A H–vacancy defect pair (Hᵢ–V_Al) in alpha-aluminum oxide (charge 0, spin 1, about C1 symmetry, nucleus: Al with 6 O at 1.82 to 1.99 Å, 4.91 Å from the atom with the most spin) was studied in HSE06 (remark: the ground state is unsure; the isotropic part lacks core polarization), where its smallest-magnitude principal component of A(²⁷Al) equals -9.98 MHz, its aluminum-27 A-tensor principal value ranked second by magnitude equals -11.8 MHz and its largest-magnitude principal component of A(²⁷Al) equals -11.8 MHz.

Within HSE06, P on N's site in wurtzite AlN in P63mc (charge +3, spin 1/2, about C1 symmetry, nucleus: Al with 3 N at 1.83 to 1.86 Å and 1 P at 2.49 Å, 2.49 Å from the atom with the most spin) (remark: a lower, rearranged state exists; the isotropic part lacks core polarization) is found to have a smallest-magnitude principal component of A(²⁷Al) of -8.26 MHz, an aluminum-27 A-tensor principal value ranked second by magnitude of -8.71 MHz and a largest-magnitude principal component of A(²⁷Al) of 11.5 MHz.